We ran r²SCAN on a dilute Br solute in HfTi3N4 [Cmmm] and found that its solution energy of Br on the N site is 3.32 eV, its ΔH_sol(Br on N site) at saturation is 5.21 eV and its relaxation volume of Br on the N site is 16.3 Å3.